Within DFT-HSE06, Ag2IrCuAl2 (space group F222) is found to have a formation energy of -0.21 eV/atom.